DFT results

orthorhombic HfTaNb2N4 in Pmm2, orthorhombic, -0.5% biaxial strain in the (001) plane by DFT (LDA) -> density of states within about 0.2 eV of the Fermi level 0.329 states/eV per atom, energy relative to the unstrained cell 1.208 meV/atom, mean in-plane stress, positive in tension -3.483 GPa
Sr2TiFeO6 in Fm-3m, on the lattice of Sr2HfFeO6 by DFT (PBEsol) -> density of states within about 0.2 eV of the Fermi level 0.384 states/eV per atom, spin polarisation near the Fermi level -86.73 %, largest spin moment on one atom 1.688 μB
PbSnBi2 in P3m1, +1.5% biaxial strain in the (0001) plane, other dimensions held by DFT (LDA) -> density of states within about 0.2 eV of the Fermi level 0.289 states/eV per atom
Co2PdNiGe4 in Pm by DFT (PBE) -> density of states within about 0.2 eV of the Fermi level 0.320 states/eV per atom
monoclinic ordered Na0.5Li0.5MnS2 in Pm, monoclinic by DFT (PBE) -> density of states within about 0.2 eV of the Fermi level 0.547 states/eV per atom, spin polarisation near the Fermi level 99.99 %, largest spin moment on one atom 3.741 μB
hexagonal CsTiBr3 in P63/mmc, hexagonal, +3% biaxial strain in the (0001) plane, other dimensions held by PW91 -> density of states within about 0.2 eV of the Fermi level 0.573 states/eV per atom, spin polarisation near the Fermi level 81.13 %
rhombohedral SnHgSeTe in R3m, rhombohedral by DFT (LDA) -> density of states within about 0.2 eV of the Fermi level 0.434 states/eV per atom, mean Fermi velocity 6.982 10⁵ m/s, shear modulus (Hill average) 18.43 GPa, Young's modulus (Hill average) 50.24 GPa, elastic constant C11 88.02 GPa, elastic constant C12 47.20 GPa
PtBi2 in P-3m1 by DFT (PBE) -> density of states within about 0.2 eV of the Fermi level 0.628 states/eV per atom, mean Fermi velocity 8.088 10⁵ m/s, energy relative to the P31m structure 18.61 meV/atom